Task: estimate the PET-OMat-S (machine-learned potential) result for Ag3Pt5 [Amm2] (biaxially strained by -0.5% in the (001) plane).
Answer: strain-induced change in total energy 0.589 meV atom⁻¹ and mean in-plane stress σ_∥ (positive = tensile) -1.169 GPa

Task: estimate the PBEsol result for cadmium metaborate [I4/m] (-3.6% uniaxial deformation along [001]).
Answer: electron band mass 0.60 m_e

Task: estimate the rev-vdW-DF2 result for 1T-Nb2CS2.
Answer: density of states within about 0.2 eV of the Fermi energy 0.288 states/eV per atom

Q: What does PBEsol give for Ti5Al2C3 [R-3m] (+2% biaxial strain in the (11-20) plane)?
A: The volume per atom is 13.3 Å³ per atom.

Q: What does PBEsol give for Sn6S5 [C2/m]?
A: The calculated band-gap energy is 0.00 eV.

Task: estimate the rVV10 result for Pb4H6Cl10Si4 [P-1].
Answer: E_form -0.44 eV atom⁻¹

Task: estimate the LDA result for thortveitite-type copper pyroarsenate (-0.8% uniaxial deformation along [001]) (remark: doubtful: the run may have ended in a false, metastable or unconverged electronic or spin state).
Answer: magnetic moment 0.00 μB per atom

Q: What does HLE17 give for Fe2BaP4O14 [C2/c] (remark: not the ground state)?
A: The highest spin moment of any atom is 4.132 μB.

Q: What does HISS give for Ni2Rh7 [P-31m] (remark: doubtful)?
A: The volume per atom is 13.9 Å³ per atom.

Task: estimate the r2SCAN+D3(BJ)-ATM result for HfPdCu [I4mm] (-1.5% biaxial strain in the (110) plane).
Answer: density of states within about 0.2 eV of the Fermi energy 0.353 states/eV per atom, average Fermi velocity 5.406 10⁵ m/s, strain-induced change in total energy 8.771 meV atom⁻¹ and mean in-plane stress σ_∥ (positive = tensile) -6.091 GPa

Task: estimate the PBEsol result for PdLaGeN [P4/nmm].
Answer: density of states within about 0.2 eV of the Fermi energy 0.380 states/eV per atom

Q: What does LDA give for Zn2SSe [Cm] (Cm ordering, 44% unlike pairs)?
A: The E_form is -0.80 eV atom⁻¹.